Simulation summary

otherwise H-covered Si(001)-2×1, reaction Si2H6(g) → Si2H5* + H* (dissociative adsorption; Si2H5 goes to the Ge atom and H to the Si atom) at the two atoms of one dimer (bare Si and bare Ge), 2.36 nm² cell
functional: transition-state theory on r²SCAN+rVV10
remark: this method missed its lab check on barriers
log₁₀ of the rate of crossing the barrier from the gas, per free site, in s⁻¹, at p = 1 Torr and T = 400 °C: 3.3
log₁₀ of the rate of crossing the barrier from the gas, per free site, in s⁻¹, at p = 1 Torr and T = 600 °C: 3.0
log₁₀ of the rate of crossing the barrier from the gas, per free site, in s⁻¹, at p = 1 Torr and T = 800 °C: 2.8
log₁₀ of the rate of crossing the barrier from the gas, per free site, in s⁻¹, at p = 1 Torr and T = 1000 °C: 2.7
log10 k (s⁻¹) for barrier crossing from the adsorbed state, 400 °C: 10.7
log10 k (s⁻¹) for barrier crossing from the adsorbed state, 600 °C: 11.1

fully strained Si0.75Ge0.25(001)-(2×1) on the Si lattice, Cl-covered, in-plane strain −1.0%, reaction GeH4(g) + Cl* → H* + GeH3Cl(g) (exchange with a surface group; the two bonds swap partners) at a surface Si atom, 2.36 nm² cell
functional: transition-state theory on r²SCAN+rVV10
remark: not checked against measurements; one random arrangement of the alloy
log₁₀ of the rate of crossing the barrier from the gas, per free site, in s⁻¹, at p = 1 Torr and T = 400 °C: -8.5
log₁₀ of the rate of crossing the barrier from the gas, per free site, in s⁻¹, at p = 1 Torr and T = 600 °C: -5.8
log₁₀ of the rate of crossing the barrier from the gas, per free site, in s⁻¹, at p = 1 Torr and T = 800 °C: -4.1
log₁₀ of the rate of crossing the barrier from the gas, per free site, in s⁻¹, at p = 1 Torr and T = 1000 °C: -2.8